Computed values

| Formula | Symmetry | Theory | Result |
|---|---|---|---|
| BiTe2 | C2/m | PBEsol+D3(BJ) | calculated VBM–CBM gap 0.3 eV |
| MgPd5Zn2 | I4/mmm | PBEsol | heat of formation -0.6 eV/atom |